Calculated properties

At the AM05 level, a neutral Mg vacancy (11-fold site) in Mg4Au2Sn (space group R-3m) (28-atom cell, from the pure elements) (remark: doubtful: it includes the strain energy of another functional's geometry) shows a formation energy E_f of 0.7 eV.

At the r2SCAN level, neutral interstitial Te in SrRuTeO6 (space group P312) (27 atoms per supercell, pure elements as reference) shows a formation energy E_f of 4.1 eV.

According to HSE06, the neutral Zr vacancy (site 2 of 4) in Zr8CN7 (space group P4/mmm) (32 atoms per supercell, pure elements as reference) (remark: doubtful: it includes the strain energy of another functional's geometry) has a formation energy E_f of 4.5 eV.

At the r2SCAN level, a neutral In-on-Ga antisite in intermetallic ZrIn2Ga (space group P4/mmm) (32 atoms per supercell, pure elements as reference) shows a formation energy E_f of 0.3 eV.